1. amorphous SiO$_{2}$ with 4.1 OH/nm², band of the symmetric C-H stretch of CH2 bonded to two C (mixed with the symmetric C-H stretch of CH3 bonded to O; one mode per cell) at the reacting site after the step O-H* + Si(nPr)(OMe)3 → O-Si(nPr)(OMe)2* + MeOH, simulation cell of 1.5 nm²: DFT-PBEsol (remark: such values missed their lab check in r2SCAN+rVV10; one small patch, and a learned potential made the glass; the product may have lower forms) harmonic wavenumber 2942 cm-1
2. clean Si(111)-2×2 with adatoms, band of the symmetric Si-H stretch of SiH2 bonded to Cl and Si (one mode per cell) at the reacting site after the step SiH2Cl2(g) → SiH2Cl* + Cl* (at an adatom and the nearest rest atom (bare Si and bare Si)), simulation cell of 1.5 nm²: r2SCAN+rVV10 (remark: the product may have lower forms) harmonic wavenumber 2200 cm-1, anharmonic wavenumber (Morse estimate) 2122 cm-1, harmonic wavenumber with D in place of H 1573 cm-1